{"compound": "IrW5", "space_group": "Cmmm", "method": "DFT-PBEsol", "density [g/cm3]": 19.87, "nearest-neighbor distance averaged over all atoms [angstrom]": 2.699, "unit-cell parameter a [angstrom]": 4.371, "b [angstrom]": 13.16, "cell length c [angstrom]": 3.230, "⟨d⟩ from the Ir site to its 8 NNs [angstrom]": 2.734}
{"compound": "C4H9Cl2F3O3PTeSb", "space_group": "P21/c", "method": "HSE06+D3(BJ)", "remark": "without LO-TO splitting", "top zone-centre optical mode [cm⁻¹]": 3209}
{"compound": "ZrHf3C2Te2", "space_group": "P3m1", "method": "DFT-HSE06", "ΔH_f [eV/atom]": -1.0}
{"compound": "Sc3CuO", "space_group": "Cmcm", "system": "+2% uniaxial strain along [100]", "method": "DFT-r2SCAN", "DOS near E_F (about ±0.2 eV) [states/eV per atom]": 0.858, "energy relative to the unstrained structure [meV atom⁻¹]": 2.894, "tension-positive uniaxial stress [GPa]": 2.917}
{"compound": "Bi3Ag4SbO4S4", "space_group": "I4mm", "method": "SevenNet-0 (machine-learned potential)", "volume per atom [Å³ per atom]": 18}
{"compound": "Zn4CdSe4Te", "space_group": "R3m", "method": "DFT-r2SCAN", "ΔH_f [eV/atom]": -0.7}
{"compound": "high-temperature hexagonal barium monoaluminate", "system": "+2.4% uniaxial strain along [0001], other dimensions held", "expt.": "unstrained BaAl2O4 (P63): band gap 5.8 eV (approximate)", "method": "DFT-r2SCAN", "computed electronic band gap [eV]": 4.5}
{"compound": "Sr3MoO6", "space_group": "C2/m", "method": "DFT-r2SCAN", "computed electronic band gap [eV]": 2.6}
{"compound": "SnCdAsSb", "space_group": "Cc", "system": "+2% uniaxial strain along [001]", "method": "MACE-MPA-0 (machine-learned potential)", "energy relative to the unstrained structure [meV atom⁻¹]": 1.383, "tension-positive uniaxial stress [GPa]": 0.690}
{"compound": "antiperovskite Ca3SnO", "space_group": "Pm-3m", "system": "at 2 GPa", "method": "DFT-PBEsol", "computed electronic band gap [eV]": 0.0}
{"compound": "PtZn2O4", "space_group": "Imma", "system": "Imma order with 62% unlike pairs", "method": "SevenNet-0 (machine-learned potential)", "ΔH_f [eV/atom]": -0.7}
{"compound": "Ag2Pt5Zr", "space_group": "I4/mmm", "system": "on the lattice of ZrPt5Cu2", "method": "DFT-r2SCAN", "bulk modulus K [GPa]": 309}
{"compound": "Ge7Si", "space_group": "Cm", "system": "+0.75% uniaxial strain along [100]", "method": "DFT (LDA)", "computed electronic band gap [eV]": 0.1}
{"compound": "VFeCu4", "space_group": "Cmmm", "method": "DFT (LDA)", "remark": "doubtful: it includes the strain energy of another functional's geometry", "ΔH_f [eV/atom]": 0.1}
{"compound": "chalcopyrite zinc tin phosphide", "space_group": "I-42d", "system": "-2% biaxial strain in the (001) plane", "method": "PBEsol+D3(BJ)", "volume per atom [Å³ per atom]": 21}
{"compound": "Zn4Cd3Te7", "space_group": "Cm", "method": "DFT-HSE06", "unit-cell parameter a [angstrom]": 14.81, "b [angstrom]": 4.460, "cell length c [angstrom]": 13.46, "density [g/cm3]": 5.604, "nearest-neighbor distance averaged over all atoms [angstrom]": 2.699, "conventional unit cell angle β [deg]": 95.91}